{"compound": "SiO₂ (amorphous, surface OH: 4.1 nm⁻²)", "system": "band of the bend of CH bonded to two C and Hf (the 5th highest in wavenumber of 5 such; 3 modes per cell) at the reacting site before the step O-H* + O-Hf(C5H5)(NMe2)2* → (O)2Hf(C5H5)(NMe2)* + HNMe2 (earlier: HfCp(NMe2)3 binds at O-H and loses NMe2 as HNMe2), simulation cell of 1.5 nm²", "method": "rev-vdW-DF2", "remark": "not checked against measurements; one small patch, and a learned potential made the glass", "integrated IR absorption intensity per cell, polarised along the surface normal [km/mol]": 75}
{"compound": "Si(110):H with one H on every atop site", "system": "band of the Si-H stretch of SiH bonded to three Si (5 modes per cell) at the reacting site before the step Si-H* + MoO2Cl2 → Si-MoO2Cl* + HCl, simulation cell of 1.3 nm²", "method": "rev-vdW-DF2", "remark": "not checked against measurements", "integrated IR absorption intensity per cell, polarised along the surface normal [km/mol]": 47}